Computed values

r2SCAN run on amorphous InGaZnO4 of low density (4.75 g/cm³), Zn atom (neighbours O at 1.85 and 1.96 Å; H at 1.55 Å; nearest metal In at 3.24 Å; 1.55 Å from the defect) at interstitial H (charge -1; as H on metal; nearest metals Zn at 1.6 Å, In at 2.5 Å, Zn at 2.7 Å, Zn at 3.0 Å and In at 3.1 Å) (remark: such values missed their lab check; a learned potential made the glass; usually not the lowest form at this charge; includes a lasting rearrangement of the glass) finished: nuclear quadrupole coupling constant C_Q of ⁶⁷Zn = 53.4 MHz, quadrupolar asymmetry parameter ηQ = 0.64
one-shot HSE06 on r²SCAN+rVV10 orbitals and geometries run on freestanding (001)-oriented HfO2 thin film 6 cation layers thick, cut from the ferroelectric orthorhombic Pca2_1 phase, polar axis [001], (1×2) surface cell of 52 Å² with 1 × (OH⁻ adsorbed on the P+ surface, H⁺ on the P− surface) (remark: not checked against measurements; sensitive to the arrangement of H; the k-mesh can miss a band edge) finished: depth of the bulk conduction band minimum below the vacuum level of the positive polar face = 2.65 eV, electron affinity E_vac − EC (bulk EC, surface with negative bound polarization charge) = 1.90 eV
r²SCAN on r²SCAN+rVV10 geometries run on hydroxylated hexagonal La2O3(0001), with 10.0 OH per nm², adsorbed product of the step O-H* + HfCl4 → O-HfCl3* + HCl, coverage 0.83 per nm² (remark: one of several forms of this termination; the surface is metastable, as it has a lower form; the product may have lower forms) finished: vacuum level (VL) shift due to the adsorbate, referenced to the adsorbate-free surface = 1.76 eV
RPBE//r²SCAN+rVV10 run on otherwise clean Ge(001)-2×1 with one P atom as the first atom's dimer partner, reaction H* + H* → H2(g) (recombinative desorption) at neighbouring atoms of two dimers in one row (Ge-H and Ge-H), surface cell area 2.56 nm² (remark: not checked against measurements) finished: reaction energy including product desorption = 0.89 eV, energy change of reaction up to the adsorbed products = 0.90 eV, E_des (product) = -0.01 eV